Simulation summary

At the HSE06+D3 level, monoclinic hafnium zirconium titanium selenide Hf2ZrTiSe8 (space group C2/m) shows an atomic volume of 25.6 A^3/atom.
According to PBEsol, Au substituting for In in TiAl3-type Pd3In (space group I4/mmm) (1 in 8) has a density of states within about 0.4 eV of the Fermi energy of 0.743 states/eV per atom.
According to HSE06, neutral antisite Ca on the Pu sublattice (CaPu) in rhombohedral calcium plutonium oxide CaPuO4 (space group R-3m) (supercell of 24 atoms) has a cell spin magnetic moment of 4 μ_B and a maximum spin magnetic moment on a single atom of 1.099 μ_B.
According to r2SCAN, the (100) face of monoclinic TaNi4Ga intermetallic (space group C2/m) (6.4-Å-thick slab) has a WF of 4.79 eV.
At the OFR2 level, orthorhombic zirconium titanium tungsten silicide ZrTiWSi2 (space group Cmmm) shows an atomic volume of 15.7 A^3/atom.
In the lab, TiCu3O4 (phase not stated) shows an optical gap of 2.15 eV (powder, Tauc plot with exponent 1/2, UV-Vis DRS Tauc plot). At the HSE06 level, monoclinic titanium copper oxide TiCu3O4 (space group P2/m) shows a calculated largest spacing between adjacent energy levels near the Fermi level of 1.902 eV, a calculated energy separation between the highest filled and lowest empty states of 1.902 eV and a maximum spin magnetic moment on a single atom of 0.749 μ_B.
At the PBEsol level, rhombohedral Ni2CuAl5 intermetallic (space group R3m) shows an elastic constant C33 of 238.9 GPa, an elastic constant C44 of 64.66 GPa, a Voigt-Reuss-Hill Poisson ratio ν_VRH of 0.299, a speed of sound (longitudinal, polycrystalline) of 6.254 km s⁻¹, a S-wave velocity of the polycrystalline material of 3.346 km s⁻¹ and a Debye temperature from elastic wave velocities of 465.8 K.
According to r²SCAN-L, tetragonal Ti4TaAl5 intermetallic (space group P4/mmm) has a density of states within about 0.4 eV of the Fermi energy of 0.783 states/eV per atom.
According to WC, tetragonal ordered In0.2Al0.8Sb(100) surface (space group I-4m2) (6.6-Å-thick slab) (remark: doubtful: it includes the strain energy of another functional's geometry) has a surface energy γ of 0.65 J/m².
According to r2SCAN, cubic GdIr2 intermetallic (space group Fd-3m) has a density of states within about 0.4 eV of the Fermi energy of 0.717 states/eV per atom, an electron spin polarization in an energy window around E_F of 12.34 % and a maximum spin magnetic moment on a single atom of 6.846 μ_B.
According to r2SCAN, orthorhombic ordered Ca4Mg2.5Zn0.5 (space group Cmmm) has a density of states within about 0.4 eV of the Fermi energy of 0.733 states/eV per atom and a mixing energy relative to Ca4Mg3 and Ca4Zn3 in the I4/mmm structure of 2.178 meV per atom.
At the N12 level, the (11-20) surface of MgPbS2 (space group R-3m) (5.8 Å film) shows a calculated minimum direct band gap of 0.536 eV.